TM run on Hf6NiBi2 (P-62m) finished: electronic density of states near the Fermi level (within about 0.2 eV) = 0.601 states/eV per atom
GAM run on URuGa5 (P4/mmm) (remark: not the ground state) finished: computed band gap Eg = 0.00 eV